DFT results

Calculations on a neutral Se vacancy (4-fold site) in SrAg5Se4 (Immm) (30-atom cell, from the pure elements) with DFT-r2SCAN (remark: doubtful: it includes the strain energy of another functional's geometry) yield a formation energy of 1.18 eV.